First-principles data

halite-type AlN with scandium replacing 41.7% of the host cations, zero stress, one Al28Sc20N48 special quasirandom structure (SQS) | HSE06 on r2SCAN+rVV10 geometries (remark: the same calculation in r2SCAN+rVV10 missed its lab check) | energy relative to the wurtzite phase: 52.1 meV per formula unit
the reaction CH2CHC* → CH2CC* + H* on Al-terminated Al3Ti(110) | rev-vdW-DF2 (remark: this method missed its lab check) | activation energy (Ea) relative to the adsorbed reactant state: 1.16 eV
first transition state in the aqueous cleavage of the Si-N bond of Si(NH2)2-NH in the ring Si(NH2)2NH(SiH2NH) (a cluster model of silicon nitride) by OH⁻, 3 further explicit waters, etchant at 1 mol/L, associative path; at this point: Si-O forms and H transfer | ωB97M-V/SMD//B3LYP-D4 | WBI of the Si–N bond to the leaving group: 0.73 | IAO net charge q(Si) of the central atom: 1.70 e | intrinsic atomic orbital (IAO) charge of the departing nitrogen: -1.20 e | Si-O Wiberg bond order (forming bond): 0.21
Cu (copper) [Fm-3m], O_i, P_H2O = P_H2 = 1 bar, solid solution only, compounds not considered | PBEsol on rescaled r2SCAN geometries (remark: the same calculation in r2SCAN missed its lab check on heats of solution) | log10 of the equilibrium concentration of dissolved O in atoms per host atom at 100 °C: -38.5 | log10 of the equilibrium concentration of dissolved O in atoms per host atom at 400 °C: -22.2 | log10 of the equilibrium concentration of dissolved O in atoms per host atom at 800 °C: -14.5
Rh(acac)2 adsorbed on Rh(111), acac: acetylacetonate | rev-vdW-DF2 | shortest bond between an Rh atom of the adsorbate and an Rh atom of the surface: 2.64 Å | shortest adsorbate-to-substrate C–Rh bond distance: 2.16 Å | shortest adsorbate-to-substrate O–Rh bond distance: 2.14 Å | longest C-C bond length in the adsorbate: 1.52 Å | longest intra-adsorbate Rh-O bond length: 2.07 Å | longest intra-adsorbate C-O bond length: 1.39 Å
transfer of one O atom from adsorbed CH3NC(CH3)(O)NCH3 to the Ru(10-11) surface to leave adsorbed Me-amd, Me-amd: N,N'-dimethylacetamidinate | harmonic transition-state theory on RPBE//rev-vdW-DF2 | log10(kf/s⁻¹) at 200 °C: 8.5 | log10(kf/s⁻¹) at 300 °C: 9.4 | log10(kf/s⁻¹) at 400 °C: 10.0 | log10 of the backward rate constant in site⁻¹ s⁻¹ at 300 °C and unit coverages: -2.4
SiO2(101) (α-cristobalite, single SiOH: 4.9 nm⁻²), C atom (in C12H34HfN4; bonded to 3 H and N; C-N 1.45 Å) of reacted Hf(NEtMe)4 (turned into C12H34HfN4 (with H2 from the slab, on O)), at a coverage of 0.61/nm² | HSE06 ΔSCF on r2SCAN+rVV10 geometries (remark: its lab check passed, but had no case like this; other products may be lower) | binding energy Eb of the carbon 1s level with respect to the vacuum level of the surface without adsorbates (calibrated to one measured line): 292.14 eV
gaseous MnBr | PBE0-D3(BJ) | permanent dipole moment: 2.91 D | HOMO level: -5.81 eV | calculated E_gap (HOMO-LUMO): 3.27 eV | ZPE: 1.7 kJ mol⁻¹ | S°_298: 265 J/(mol K) | harmonic wavenumber of the strongest infrared band: 284 1/cm
Me2S2 adsorbed on hydroxylated α-Al2O3(0001), with 15.3 bridging OH per nm², coverage 0.73 per nm², intact | r2SCAN+rVV10 | total Bader charge summed over the adsorbate atoms, net of nuclear charge: 0.02 e | adsorption-induced vacuum level shift: 0.22 eV
non-crystalline In–Ga–Zn oxide with [In]:[Ga]:[Zn] = 4:1:1, O atom (bonded to 2 In and 2 Zn at 1.97 to 2.29 Å), defect-free, melt-quenched sample 2 | HSE06 on r2SCAN geometries (remark: such values missed their lab check; a learned potential made the glass; the sign means little, as η is near 1) | ¹⁷O quadrupolar coupling constant C_Q: -3.40 MHz
clean GaP(110) surface, reaction PH3(g) → PH2* + H* (dissociative adsorption; PH2 goes to the Ga atom and H to the P atom) at two bonded surface atoms (bare Ga and bare P), cell area 1.25 nm² | transition-state theory on rev-vdW-DF2//r2SCAN+rVV10 (remark: r2SCAN+rVV10 missed its lab check on barriers) | log10 of the barrier-crossing rate in s⁻¹ per vacant site from the gas phase at 400 °C and 1 Torr: -0.9 | log10 of the barrier-crossing rate in s⁻¹ per vacant site from the gas phase at 550 °C and 1 Torr: -0.2 | log10 of the barrier-crossing rate in s⁻¹ per vacant site from the gas phase at 700 °C and 1 Torr: 0.3 | log10(k/s⁻¹) from the adsorbed state at 400 °C: 4.2 | log10(k/s⁻¹) from the adsorbed state at 550 °C: 5.7 | log10(k/s⁻¹) from the adsorbed state at 700 °C: 6.8
Al3Sc [Pm-3m], S migration by the interstitial mechanism, at the highest saddle for diffusion in three dimensions, S next to 3 Al and 2 Sc | r2SCAN meta-GGA | S Bader charge: -1.99 e | QTAIM atomic basin volume of S: 21.5 Å^3
gas-phase reaction InBr3(SMe2) → InBr3 + Me2S | r2SCAN-D4//PBE0-D3(BJ) (remark: this method missed its lab check) | ΔH_diss(298 K) of the bond: 105.2 kJ mol⁻¹
wurtzite Al0.75Sc0.25N doped with 16.7% Gd on the cation sites, 0 GPa, Al28Sc12Gd8N48 quasirandom supercell, single configuration, one polar domain | DFT-LDA (remark: not checked against measurements) | second-order elastic constant C11: 257 GPa | second-order elastic constant C12: 147 GPa | second-order elastic constant C13: 132 GPa | second-order elastic constant C33: 188 GPa | second-order elastic constant C44: 84 GPa
bare AlN(10-10), surface Al atom (bonded to 3 N, and to O of the adsorbate; 0.1 Å above the adsorbate-free surface's top heavy atom) beside intact adsorbed CO2, coverage 1.08 per nm² | HSE06 ΔSCF on r2SCAN+rVV10 geometries (remark: its lab check passed, but had no case like this; its calibration, in a metal, may not carry over) | binding energy Eb of the aluminum 2p3/2 level with respect to the vacuum level of the surface without adsorbates (calibrated to one measured line): 78.32 eV
amorphous HfO2 with 6.7 OH per 100 Å² of surface, reaction O-H* + Hf(NMe2)4 → O-Hf(NMe2)3* + HNMe2 (Hf(NMe2)4 = tetrakis(dimethylamido)hafnium) at a full inhibitor layer of pyrrole (bound by pyrrole + OH* → C4H4N* + H2O; 3.3 per nm²), less one molecule per cell,, surface cell area 1.19 nm² | HSE06-D3(BJ)//r2SCAN+rVV10 (remark: not checked against measurements; one patch of a glass that a learned potential made; the top may be a constrained point on the way into the layer) | ETS − E(separated reactants): -1.14 eV | ETS(inhibited) − ETS(uninhibited), each at its best site: 0.92 eV
rock salt Ga0.75Sc0.25N with Lu on 16.7% of the cation sites, stress-free, one quasi-random Ga28Sc12Lu8N48 cell | r2SCAN+rVV10 | ECN of N: 5.7 | mean N bond length: 2.177 Å
gaseous IrOBr2, name: dibromooxoiridium | ωB97M-V//ωB97X-D3(BJ) (remark: not checked against measurements) | adiabatic ionization energy: 9.49 eV | vertical first electron affinity: 2.60 eV | AEA: 2.95 eV | vertical detachment energy of the anion: 3.50 eV
CoSi2 (cobalt disilicide) [Fm-3m], Li_Si | RPBE on r2SCAN geometries (remark: not checked against measurements) | defect formation energy of dissolved Li, chemical potentials fixed by bulk Li and bulk Si: 1.30 eV
reaction 2 Al(CH3)3(g) + 5 MoO2Cl2(g) → Mo(s) + 4 MoOCl2(g) + 2 AlCl(g) + 6 CO(g) + 9 H2(g) | rev-vdW-DF2 (remark: this method missed its lab check, putting depositions too far uphill) | reaction energy from total electronic energies: 20.11 eV | reaction Gibbs energy at 200 °C with all gaseous species at partial pressures of 1 bar: 9.21 eV | reaction Gibbs energy at 300 °C with all gaseous species at partial pressures of 1 bar: 7.33 eV | reaction Gibbs energy at 400 °C with all gaseous species at partial pressures of 1 bar: 5.45 eV
amorphous SiC:H dielectric whose H atomic fraction is 42% (represented by Si40C44H60), reaction Si-CH3 + H2O → Si-OH + CH4 of one molecule with one Si-CH3 bond, attack at Si in 4-fold C coordination, breaking a typical 1.89 Å bond to C, which has 3 H and 1 Si nearest neighbors and bond angles of 104°, 109° and 122° with that bond | r2SCAN+rVV10 (remark: the glass is a bond-switching model) | zero-point contribution to the precursor-state energy (referenced to the gas-phase molecule and pristine glass): 0.05 eV | zero-point correction to ETS, with the free gas and the empty glass as reference: -0.04 eV | ΔE_ZPE for the reaction of the free gas with the empty glass, with the by-product removed to the gas phase: 0.02 eV
interstitial O in amorphous In-Ga-Zn oxide (In:Ga:Zn = 2:1:3), at a site where it rests at charge 0 as a peroxide ion, with O bonded to Zn at 1.95 Å, Zn at 2.13 Å, In at 2.24 Å, and O bonded to Zn at 2.02 Å, Ga at 2.16 Å, Zn at 2.47 Å | r2SCAN meta-GGA (remark: a learned potential made the glass; not checked against measurements, and a related check on crystals missed; a single hole may be bound too weakly; one site in one model; includes a lasting rearrangement of the glass; a lower form of another sort isn't counted) | Ec − ε(−/2−): 0.87 eV | ε(−/2−) − Ev: 0.23 eV
non-crystalline In–Ga–Zn oxide with [In]:[Ga]:[Zn] = 1:1:2, O atom (bonded to 1 In, 1 Ga and 1 Zn; 3.62 Å from the defect) at an O vacancy holding one H (charge -1; as H on metal; the missing O was bonded to 1 In, 1 Ga and 2 Zn; nearest metals Zn at 2.1 Å, In at 2.3 Å, Zn at 2.3 Å, Ga at 2.5 Å and Ga at 3.4 Å) | r2SCAN meta-GGA (remark: such values missed their lab check; a learned potential made the glass; metals trap two of the electrons, and in HSE06 such forms are almost never as stable as charge +1; includes a lasting rearrangement of the glass) | ¹⁷O quadrupolar coupling constant C_Q: 4.53 MHz | asymmetry parameter η of the electric field gradient tensor: 0.20
low-density amorphous InGaZnO4 (5.24 g/cm³), Ga atom (bonded to 4 O at 1.82 to 1.91 Å), defect-free, melt-quenched sample 1 | r2SCAN with semicore states (remark: such values missed their lab check; a learned potential made the glass) | C_Q(⁷¹Ga): 22.6 MHz